First-principles data

At the rev-vdW-DF2 level, the reaction SiI* → I* + Si* on Si-terminated hexagonal MoSi2(10-11) (remark: not checked against measurements; the surface itself rearranges) shows an energy of reaction with all species adsorbed separately of -0.34 eV.
According to PBEsol at r²SCAN's lattice, the point defect H_i in wurtzite GaN (charge state -1, C_3v symmetry) has a mean separation of the defect's hydrogen atom from 3 neighbouring gallium atoms of 1.840 Å.
According to LDA, a parallel bilayer of WSe2 sliding from AbA BcB to AbA CaC stacking (under a vertical pressure of 1 GPa, sites lettered from the bottom, anions in capitals) (remark: not checked against measurements) has a monolayer 2D elastic constant C11 of 133.7 N/m and a monolayer 2D elastic constant C12 of 23.4 N/m.
At the PBEsol with a finer k-mesh on r²SCAN+rVV10 geometries level, a ferroelectric Pca2_1 ZrO2(001) film sandwiched between Ru(0001) electrodes under short-circuit conditions (single-domain film of 8 cation planes, atomically sharp contacts to hcp ruthenium strained to match it, polarization with respect to the cubic fluorite phase) (remark: the same calculation in HSE06 missed its lab check; the electrode is strained by up to 5.5%) shows an electron barrier Φ_e at the interface with negative bound polarization charge of 1.71 eV, an electron Schottky barrier height with polarization pointing toward the interface of 1.89 eV, a p-type SBH (polarization away from the interface) of 2.14 eV and a p-type Schottky barrier with polarisation pointing towards the interface of 1.96 eV.
According to r²SCAN+rVV10//rev-vdW-DF2, the reaction CN* → C* + N* on Ir(111) precovered with 7.8 CH per nm² (in-plane cell area 1.03 nm²) (remark: not checked against measurements) has an energy of reaction with all species adsorbed separately of 1.10 eV.
According to HISS + transition-state theory with a kT/h prefactor, oxygen atom at a regular site near the amorphous Al2O3/amorphous InGaZnO4 interface (0.4 Å into the amorphous Al2O3 from interface 2, total charge +1, reaction: O-H → H on another O, sought towards the channel's middle) (remark: one path at one site in one model; not checked against measurements) has a log10(k_reverse [s⁻¹]) at 125 °C, incl. ZPE of 2.3 and a log10(k_reverse [s⁻¹]) at 400 °C, incl. ZPE of 6.9.
According to PBEsol (partly with r²SCAN force constants) + T-matrix and Boltzmann transport, the O vacancy in rhombohedral ZnInGaO4 (space group No. 160) (ordered cell, site: O (nearest neighbors 1 Zn, 3 In), charge state: +2, defect conc.: 1e20 cm^-3, carrier scattering excluded) (remark: the same calculation in r2SCAN missed its lab check on dopants that give free carriers; the defect's scattering is probably a little low; the real, disordered material conducts heat much less well; a lower structure may have been missed; this charge state may not be the stable one) has a mean phonon-defect scattering rate τ⁻¹ at a frequency of 0.5 THz of 0.034 ns⁻¹, a mean phonon-defect scattering rate τ⁻¹ at a frequency of 1 THz of 0.59 ns⁻¹, a mean phonon-defect scattering rate τ⁻¹ at a frequency of 1.5 THz of 4.0 ns⁻¹, a mean phonon-defect scattering rate τ⁻¹ at a frequency of 2 THz of 26 ns⁻¹, a mean phonon-defect scattering rate τ⁻¹ at a frequency of 3 THz of 50 ns⁻¹ and a mean phonon-defect scattering rate τ⁻¹ at a frequency of 4 THz of 57 ns⁻¹.
According to r²SCAN-D4//ωB97X-D3(BJ), dissociative ionization of gaseous SiCl2(PH3) by electron impact to give SiCl2 + PH3⁺ + 2 e⁻ (remark: not checked against measurements) has a thermochemical reaction threshold ΔE(0 K) of 10.09 eV.